At the G0W0 with the Bethe-Salpeter equation (from r2SCAN) level, La3YO6 (space group R-3) shows a theoretical optical gap by G0W0 and the Bethe-Salpeter equation of 5.75 eV, an energy of the lowest direct exciton by G0W0 and the Bethe-Salpeter equation of 5.77 eV and a theoretical binding energy of the exciton that the optical gap counts of 0.41 eV. At the r2SCAN+rVV10 level, lanthanum ditelluride (space group #28) shows a formation energy of -1.6 eV per atom. According to r2SCAN+rVV10, TbBiO2Cl2 (space group #99) (remark: 4f levels left out) has a theoretical band gap of 3.3 eV. According to the study of doping limits (r2SCAN+rVV10, against HSE06's band edges), AgP15 (space group #2) has a p-type doping limit above the valence-band top of 0.31 eV and a n-type doping limit below the conduction-band bottom of 0.36 eV. At the r²SCAN level, HfPt2Cu (space group Pmmn) shows a formation energy of -0.9 eV per atom. At the r2SCAN+rVV10 level, Pb4Bi2S7 (space group R-3m) shows a net magnetic moment of 0.0 μB per atom. At the the study of a defect (r2SCAN, against HSE06's band edges) level, P replacing Si (P_Si) in SiN2 (space group #205) shows a defect's formation energy in mid-gap, under the growth that favours it of 1.71 eV. According to r2SCAN+rVV10, Ba2PdCu (space group #160) has a net magnetic moment of 0.0 μB per atom. At the r²SCAN level, AgZn2AlSe4 (space group #121) shows a formation energy of -0.8 eV per atom. According to r²SCAN, Sr2Zn2As3 (space group #12) has a density of 5.25 g/cm³, an energy above competing phases of -2 meV/atom and a cohesive energy of 3.12 eV/atom. According to r2SCAN+rVV10, Ce2Sn5 (space group Cmmm) has an elongation of the equilibrium shape of 1.03, a flatness of the equilibrium shape of 1.019, a mean surface energy of the equilibrium shape of 0.90 J/m², a formation energy of a 5 nm particle of -0.444 eV per atom and a sphericity of the equilibrium shape of 0.94. According to r²SCAN, a H interstitial defect (H_i) in MgCu4Sn (space group #216) has a binding energy of one added H atom of -0.48 eV, a volume that one added H atom takes up of 4.2 Å³ and a change of the cell's net moment with one H atom added of 0.00 μB. According to r²SCAN, a (10-10)-oriented La3AgGeS7 surface (space group #173) has a surface energy of 0.6 J/m². At the r2SCAN+rVV10 level, a (001)-oriented SrAlSiN3 surface (space group #4) (remark: about 0.3 eV more on a face of like energy) shows a semilocal electron affinity of -0.64 eV and a semilocal ionisation energy of 3.22 eV. According to r²SCAN, Ga7Ti(BF4)8 (space group #1) has a largest atomic moment of 1.44 μB, a magnetisation of 0.00 T and a lead of parallel spins over the best other order of -1 meV per magnetic atom. According to the study of a defect (r2SCAN, against HSE06's band edges), a N interstitial defect (N_i) in yttrium gallium garnet (Y3Ga5O12) has a defect's formation energy in mid-gap, under the growth that favours it of 5.71 eV and an interstitial's formation energy in mid-gap, from its element of 4.68 eV.